- molybdenum (space group #229), N-N pair (interstitial N), 108-site supercell, 3.68 Å apart, sharing 1 host neighbour, each N beside 6 Mo: r2SCAN meta-GGA (remark: not checked against measurements; the interaction reaches far, so further shells and periodic images may matter) E_b (positive if bound) 0.316 eV
- ruthenium metal (space group #194), Si-C pair (Si on Ru's site and interstitial C), 96-site supercell, 2.05 Å apart, sharing no host neighbours, C beside 5 Ru: r2SCAN meta-GGA (remark: not checked against measurements; the interaction reaches far, so further shells and periodic images may matter) E_b (positive if bound) -0.187 eV